Computed values

| Crystal | Symmetry | System | Theory | Remark | Volume [Å³ per atom] |
|---|---|---|---|---|---|
| LaLiCdAs2 | P3m1 | - | LDA | - | 22.5 |
| Nb₆Cr₅Ni | Immm | - | r²SCAN | - | 14.6 |
| Mn₂Ag₅Ga | Pbam | - | r2SCAN+rVV10 | not the ground state | 16.5 |
| Ca₂Rh | I4/mmm | - | HISS | - | 27.4 |
| Pb₂IrO₄ | P4/mmm | - | PBEsol | - | 15.9 |
| SrY₂H₈ | P4/mmm | - | PBEsol | - | 14.3 |
| Fr3RbCu4 | Pmmm | -1% biaxial strain in the (001) plane | PBEsol | - | 35.4 |
| V8Ga4BC3 | R3m | - | r²SCAN | - | 11.9 |